Computed values

Task: estimate the r²SCAN result for GaP (F-43m) at 6.25% Ge occupancy of the P site (1.5×10²¹ Ge atoms per cm³) (regularly spaced neutral dopants, constrained to the pristine r2SCAN cell, no SO coupling) (remark: the same calculation in HSE06 missed its lab check; the mass is rough, as the band is strongly mixed).
Answer: optical effective mass of the holes 0.471 m_e and unscreened plasma energy 2.13 eV

Q: What does rev-vdW-DF2//r2SCAN+rVV10 give for the ligand transfer F* + AlCl(CH3)2 → Cl* + AlF(CH3)2, which hands Cl to a top Sn atom (originally bonded to 5 O and 1 F) on fluorinated rutile SnO2(110), with 9.3 F per nm² (1.29 nm² cell) (remark: r2SCAN+rVV10 missed its lab check on barriers; a barrierless path may exist; a higher saddle may lie on the way; a lower path may exist; a structure isn't fully relaxed; its electronic state is in doubt; other bonds change too; sensitive to the slab's thickness; the path was followed in a higher electronic state; the products lie above the transition state; the saddle covers only part of the step)?
A: The activation barrier (from the start of the path) is 1.61 eV and the transition-state energy (relative to the separated reactants) is -0.84 eV.

Q: What does rev-vdW-DF2 give for CH<sub>3</sub>CH(CH<sub>3</sub>)OH on Ru(0001) in the presence of preadsorbed acac (2.5 ligands/nm²) (1.59 nm² cell, acac: acetylacetonate)?
A: The shortest bond from adsorbate O to surface Ru is 2.19 Å, the C-C bond length within the adsorbate is 1.52 Å and the C-O bond length within the adsorbate is 1.45 Å.

Q: What does HISS give for an O vacancy near the interface of HfO2 on GaAs(110) (0.8 Å into the amorphous HfO2 from interface 1, the upper (110) face of GaAs against HfO2, at a site bonded to 1 Ga + 2 Hf, Fermi level at the VBM of GaAs, against O2 molecules) (remark: one site in one model; a lower structure may be missing; not checked against measurements)?
A: The formation energy (charge +2) is 5.53 eV.